DFT results

| Compound | Space group | Case | Functional | Remark | Result |
|---|---|---|---|---|---|
| AgIrZn2 | I-4m2 | - | GGA-PBEsol | - | electronic DOS in a window of about ±0.2 eV centered on the Fermi energy 0.443 states/eV per atom; average band velocity magnitude at EF 5.898 10⁵ m/s; GH 22.36 GPa; isotropic Young's modulus in the Voigt–Reuss–Hill (VRH) scheme 64.21 GPa; elastic constant C11 182.7 GPa; elastic constant C12 179.4 GPa |
| W2AgRh | Pmm2, No. 25 | - | r2SCAN+SOC | - | electronic DOS in a window of about ±0.2 eV centered on the Fermi energy 0.637 states/eV per atom; average band velocity magnitude at EF 4.189 10⁵ m/s |
| TaVSn2 | I4mm | at 3 GPa | DFT-LDA | - | electronic DOS in a window of about ±0.2 eV centered on the Fermi energy 0.896 states/eV per atom; average band velocity magnitude at EF 3.038 10⁵ m/s |
| Si3C | P-4m2, No. 115 | - | GFN1-xTB (tight binding) | - | electronic DOS in a window of about ±0.2 eV centered on the Fermi energy 0.154 states/eV per atom; average band velocity magnitude at EF 2.617 10⁵ m/s |
| Ga4BSb5 | R3m, No. 160 | - | r2SCAN+SOC | - | electronic DOS in a window of about ±0.2 eV centered on the Fermi energy 0.023 states/eV per atom |
| TaMn4Ru | F-43m, No. 216 | biaxially strained by +1% in the (111) plane | HISS | doubtful: the cell isn't fully relaxed | electronic DOS in a window of about ±0.2 eV centered on the Fermi energy 0.468 states/eV per atom; E_strained − E_unstrained 3.971 meV/atom; average in-plane normal stress (+ tensile, − compressive) 5.046 GPa |
| TiRu2Pt2Al3 | P4mm, No. 99 | - | HISS+SOC | - | electronic DOS in a window of about ±0.2 eV centered on the Fermi energy 0.198 states/eV per atom |
| B8 AlAs | - | - | GGA-PBEsol | - | electronic DOS in a window of about ±0.2 eV centered on the Fermi energy 0.207 states/eV per atom; average band velocity magnitude at EF 6.626 10⁵ m/s; free-carrier plasma energy averaged over all directions 4.011 eV; ab-plane unscreened plasma frequency 3.860 eV; Drude plasma frequency for light polarized along c 4.296 eV; mean ρ0 × λ over crystal directions 25.68 10⁻¹⁶ Ω m² |
| In3AuBi4 | I-42m | - | vdW-DF | - | electronic DOS in a window of about ±0.2 eV centered on the Fermi energy 0.653 states/eV per atom |
| GaP | P63/mmc, No. 194 | - | r²SCAN | - | electronic DOS in a window of about ±0.2 eV centered on the Fermi energy 0.331 states/eV per atom; average band velocity magnitude at EF 7.151 10⁵ m/s; energy relative to zinc blende 539.1 meV/atom |
| MgSc2Al | Fm-3m, No. 225 | - | HSE | - | electronic DOS in a window of about ±0.2 eV centered on the Fermi energy 0.448 states/eV per atom; average band velocity magnitude at EF 4.626 10⁵ m/s |
| Mg3ZnCd | Imm2, No. 44 | P = 1 GPa | rMS-RPBEl | - | electronic DOS in a window of about ±0.2 eV centered on the Fermi energy 0.307 states/eV per atom |
| TiPtGa | P63/mmc, No. 194 | - | optB86b-vdW | - | electronic DOS in a window of about ±0.2 eV centered on the Fermi energy 0.611 states/eV per atom |
| Nb2Mo3 | R-3m | at 2 GPa | GGA-PBEsol | - | electronic DOS in a window of about ±0.2 eV centered on the Fermi energy 0.576 states/eV per atom |
| Ti2Cr | Cmcm, No. 63 | - | GGA-PBEsol | - | electronic DOS in a window of about ±0.2 eV centered on the Fermi energy 1.403 states/eV per atom |
| Hf4BN3 | Pm-3m, No. 221 | - | LDA+SOC | - | electronic DOS in a window of about ±0.2 eV centered on the Fermi energy 0.284 states/eV per atom |